With DFT (PBE), we obtain for cubic TaPb2ScO6 (Fm-3m, cubic) an E_f of -2.4 eV/atom.
Calculations on monoclinic cobalt monogermanide with DFT-LDA yield an E_f of -0.2 eV/atom.
Calculations on Pr3Ni13B2 (P6/mmm) with DFT (PBE) yield an E_f of -0.4 eV/atom.
Calculations on ScTaO4 (Cmmm) with SevenNet-0 (machine-learned potential) yield an E_f of -3.2 eV/atom.
With DFT (PBE), we obtain for PbCrEr (P-62m, hexagonal) an E_f of 0.1 eV/atom.
Calculations on InTaCl8 (P2) with PET-OMAD-S (machine-learned potential) (remark: doubtful: it includes the strain energy of another functional's geometry) yield an E_f of -1.2 eV/atom.
Calculations on TiHf2NbO8 (Pmmm) with SevenNet-0 (machine-learned potential) yield an E_f of -3.1 eV/atom.
With PET-MAD-S 1.6+D3(BJ) (machine-learned potential), we obtain for Mo2Se3Te (Imm2, orthorhombic) an E_f of -0.6 eV/atom.